Computed values

crystal & space group & case & functional & remark & result \\
\hline
Ge3Si3N8 & Cc & +3% biaxial strain in the (001) plane & DFT-PBEsol & doubtful & mh* (harmonic average over directions) 1.221 m0 \\
AgCl2Cu & P3m1 & (0001) biaxial strain, ε = +1.2% & DFT-PBE & - & εzz (z normal to the (0001) plane) -1.159 % \\